Computed values

crystal, space group, case, functional, remark, result
MnFeCoNi2, Pc, 2 + 2 superlattice, DFT (PBE), -, magnetic moment per atom 1.7 μB per atom
Na2BiSbS3Te, "Cm, no. 8", 1 + 1 superlattice, DFT (PBE), -, mean bond length at the Bi site for 6-fold coordination 2.949 Å; mean bond length at the Sb site for 6-fold coordination 2.855 Å
BaSrTaSnO6, P4/mmm, 2 + 2 superlattice, SCAN, doubtful: it includes the strain energy of another functional's geometry, enthalpy of formation -2.8 eV/atom
InS, -, "sheet, two layers, turned 180°, S over In", PBE+D3(BJ), -, IP 6.1 eV
ZrS2 (zirconium sulfide), -, "freestanding sheet, two layers, parallel, S over S", rSCAN, -, electron affinity (EA) 5.5 eV
MoSTe, -, "freestanding sheet, two layers, parallel, Te over a hollow", DFT-LDA, -, interlayer binding energy of the bilayer 0.365 J m⁻²
Au3CuSn2Sb2 (gold copper tin antimonide), "P2, no. 3", 2 + 2 superlattice, r2SCAN meta-GGA, -, crystallographic density D_x 10.54 g cm⁻³; mean nearest-neighbour (NN) spacing 2.743 Å; lattice constant a 5.448 Å; lattice constant b 8.716 Å; c lattice constant 7.533 Å; interaxial angle β in the conventional cell 90.39 °
In2Te3 (indium telluride), -, "freestanding sheet, two layers, parallel, Te over a deeper Te", r²SCAN+D3(BJ), -, density of states N(E) averaged over approximately E_F ± 0.2 eV 0.284 states/eV per atom